BaTiO3 perovskite (2 Al_Ti + 1 O vacancy per 8 f.u.) (lowest-energy configuration found, zero stress, space group P4mm, pseudocubic axes with a ≤ b ≤ c) was studied in r2SCAN+rVV10 (remark: not checked against measurements), where its lattice parameter a equals 3.925 angstrom, its unit cell parameter b equals 3.925 angstrom, its lattice parameter c equals 4.089 angstrom, its V_f.u. equals 63.01 Å³ and its mean octahedron–anion–octahedron bond angle equals 173.0 °.
Within DFT (LDA), Ce-doped polar orthorhombic Hf0.5Zr0.5O2 (Pca2₁) with Ce on 6.25% of cation sites ((001) epitaxial film, +3% biaxial strain, alloy modeled by one Hf15Zr15Ce2O64 SQS) (remark: not checked against measurements) is found to have a lattice parameter a of 5.371 angstrom, a b-axis lattice parameter of 5.175 angstrom and a lattice constant c of 4.946 angstrom.
Within rev-vdW-DF2, MoSe2 (3 layers, stacked AbA CaC AcA) (stacking listed bottom to top, anions in uppercase) (remark: not checked against measurements) is found to have a separation of the closest atomic planes of layers 1 and 2 (numbered bottom to top) of 3.158 angstrom and a separation of the closest atomic planes of layers 2 and 3 (numbered bottom to top) of 3.166 angstrom.
Within HISS, one N atom replacing one O atom in a-InGaZnO4 (at an O site originally bonded to In at 2.06 Å, Zn at 2.16 Å, In at 2.21 Å, In at 2.24 Å, Fermi level at the conduction band minimum, against ½N2 and ½O2) (remark: a learned potential made the glass; not checked against measurements, and a related check on crystals missed; one site in one model) is found to have a ΔE_f (charge +1) of 7.07 eV.
The reaction HCl(g) → HCl(surface, split or whole) on anatase TiO2(001) bearing 4.7 terminal OH groups per nm², after uptake of 3.1 HCl per nm² (A = 1.28 nm² per surface cell) was studied in rev-vdW-DF2//r2SCAN+rVV10 (remark: not checked against measurements), where its coverage-averaged reaction energy, 0 → this coverage equals -0.93 eV and its coverage-averaged reaction energy, 1.6 nm⁻² → this coverage equals -0.94 eV.
the reaction RuO3* → RuO2* + O* on Ru(0001) precovered with 7.9 CO per nm² (1.02 nm² cell) was studied in rev-vdW-DF2 (remark: this method puts whole depositions too far uphill), where its reaction energy relative to isolated adsorbed species, without coadsorbate interactions equals -0.95 eV.
Within RPBE + transition-state theory with r2SCAN vibrations, Ru2Si in Pnma (stoichiometric compound) (remark: the same calculation in r2SCAN missed its lab check on diffusion in compounds; a lower path may exist) is found to have an Arrhenius activation energy of the c-axis mass-transport diffusion coefficient of Si (not the tracer coefficient) at 300 °C of 3.54 eV, a log₁₀(D_c / cm² s⁻¹) for net Si transport at 100 °C (non-tracer) of -47.9, a log₁₀(D_c / cm² s⁻¹) for net Si transport at 300 °C (non-tracer) of -31.2 and a log₁₀(D_c / cm² s⁻¹) for net Si transport at 400 °C (non-tracer) of -26.6.
Within rev-vdW-DF2, a Cp adlayer on Si-terminated NbSi2(10-12) (lateral cell area: 1.53 nm²) (remark: not checked against measurements) is found to have an adsorbate formation energy averaged over the layer, 4.6 nm⁻², with chemical potentials set by CH4(g) and H2(g) of 5.65 eV.
the reaction MoO2I2* → MoOI2* + O* on Si-terminated tetragonal MoSi2(112) was studied in optB88-vdW//rev-vdW-DF2 (remark: this method puts whole depositions too far uphill; the surface itself rearranges), where its reaction energy relative to isolated adsorbed species, without coadsorbate interactions equals -0.66 eV.
The step running along the [1-10] direction on the (110) facet of tungsten silicide (WSi2) (C11b structure, unreconstructed, one layer high, from the vicinal (1 1 -1) surface with terraces 7.8 Å wide, third lowest-energy edge termination in PBEsol at midway chemical potentials, whose least coordinated atom is W with 5 neighbours, with 1 fewer Si atom per period than the crystal and its terraces would have) was studied in LDA on rescaled PBEsol geometries (remark: the same calculation in r2SCAN+rVV10 missed its lab check; the unreconstructed terrace may be unstable against steps), where its ledge energy per edge period with μ at the mean of its pure-element bounds equals 1869 meV, its step line energy at the midpoint of the chemical potential range bounded by the pure elements equals 413.9 meV/Å, its step energy per repeat unit under W-rich conditions (Δμ_W = 0 relative to elemental W) equals 1545 meV and its step energy per repeat unit under Si-rich conditions (Δμ_Si = 0 relative to elemental Si) equals 2194 meV.
the gas-phase reaction Li(dmae) → Li + dmae (dmae: 2-dimethylaminoethoxo) was studied in PBE0-D3(BJ) (remark: not checked against measurements), where its bond dissociation enthalpy, ΔH_298 equals 382.2 kJ/mol and its reaction entropy at a temperature of 298 K and a pressure of 1 bar equals 135 J/(mol K).
Within HSE06-D3(BJ)//r2SCAN+rVV10, the etch step (*Ge)2GeCl2 + Cl2(g) → (*Ge)GeCl3 + *GeCl (Cl2 breaking the Ge-Ge back bond; once the site has reacted with 1 Cl2) on Ge(100)(2×1)-Cl, one Cl atop each dimer atom (A = 1.28 nm² per surface cell) (remark: r2SCAN+rVV10 missed its lab check on barriers; a lower path may exist; includes the strain of a crowded layer) is found to have a ΔE‡ relative to the adsorbed state of 0.58 eV, an E_TS relative to the separated reactants of 0.34 eV, an E_b,rev of 2.44 eV and a highest overall barrier between any state and a later state on the energy profile of 0.58 eV.
Within RPBE on rescaled rev-vdW-DF2 geometries, P substituting for one Si atom at a depth of 2.7 Å in Si-terminated IrSi(011) (shortest axis b, longest axis c) (remark: the same calculation in rev-vdW-DF2 missed its lab check on pure metals) is found to have a substitutional incorporation energy (P source: gaseous PH3 minus 3/2 H2, Si sink: crystalline Si) of 0.61 eV and an impurity segregation energy, E(this site) − E(same site type 4.5 Å deep) of 0.12 eV.
an unsupported (110) nanosheet comprising 8 cationic layers of m-Hf0.5Zr0.5O2 (P21/c) (alternating Hf/Zr layers, coverage of 1 H2O per 38 Å² surface cell on each side) was studied in r2SCAN+rVV10 (remark: not checked against measurements; sensitive to the arrangement of H), where its avg. bond length (cation layer no. 7 from the higher-vacuum-level surface) equals 2.135 angstrom and its avg. bond length (cation layer no. 8 from the higher-vacuum-level surface) equals 2.090 angstrom.
Within B2GP-PLYP-D3(BJ)//ωB97X-D3(BJ), the gas-phase dissociation Si(iBu)Cl3 → SiCl3 + iBu (remark: not checked against measurements) is found to have a dissociation energy at 0 K of 3.84 eV.
The reaction SiH2(g) + H* → SiH3* (insertion in a surface bond) at a surface C atom at a step's edge on H-covered (0001) surface of the 4H polytype of SiC, with bilayer steps (lateral cell area of 2.62 nm²) was studied in rev-vdW-DF2//r2SCAN+rVV10 (remark: not checked against measurements; a structure isn't fully relaxed), where its pre-reaction adsorption energy, negative when bound equals -0.30 eV and its energy of reaction, from isolated reactants to product equals -2.19 eV.